| crystal | space group | method | result |
|---|---|---|---|
| Li<sub>2</sub>MgSiS<sub>4</sub> | I-4, no. 82 | B1WC | computed minimum direct energy gap 4.655 eV |
| LaCdPTe | R-3m, no. 166 | PBEsol | V/N 29.1 Å3/atom |